crystal & system & functional & remark & surface formation energy (mean of both faces, relative to the equally strained crystal) [J/m²] & relative energy (unstrained monoclinic P21/c bulk taken as zero) [meV per cation] & size of the vacuum-level shift from one face to the other [eV] \\
\hline
t-ZrO2 (001) slab in vacuum (P42/nmc, 6 cation layers) & indexed on a 3.6 × 3.6 × 5.2 Å cell, at +3% biaxial strain, bare, held to its symmetry & PBEsol on r2SCAN+rVV10 geometries & not checked against measurements; keeps its phase only while its symmetry is held & 1.33 & 577.4 & 0.00 \\